Calculated properties

1. Br₁₀CsRbSn₄ (I422): SevenNet-0+D3(BJ) (machine-learned potential) volume 33 Å3/atom
2. S₃SeZr₂ (Pm): r2SCAN+D3(BJ) volume 23 Å3/atom
3. CaCl₃Rb (R3c), (112̄0) slab, 3.8 Å film: BEEF-vdW (remark: doubtful: it includes the strain energy of another functional's geometry) surface formation energy 0.3 J m-2
4. CaAl2B2O7 (R32), Ge substituting for Al, 1 in 8: HISS computed largest energy gap near the Fermi level 4.673 eV, computed HOMO-LUMO gap 1.913 eV, net μ_spin per cell 1 μ_B, highest spin magnetic moment among all atomic sites 0.189 μ_B
5. ZrCu4Al8 (C2/m), Zn substituting for Al (12-fold site), 1 in 16: DFT-r2SCAN energy of substitution -0.2 eV
6. AuCu (Pm3̄m): OFR2 (remark: doubtful: it includes the strain energy of another functional's geometry) heat of formation 0.0 eV atom⁻¹ [expt.: AuCu (AuCu I, P4/mmm): formation enthalpy -17.9 kJ/mol, or -0.0929 eV/atom (298 K)]
7. AuFe₂Pd₃ (P4/mmm), (110) slab, 3.9 Å film: DFT (LDA) WF 5.0 eV
8. BaGe₃Pd (I4mm), (100) slab, 9.1 Å film: optB88-vdW (remark: doubtful: it includes the strain energy of another functional's geometry) surface formation energy 0.8 J m-2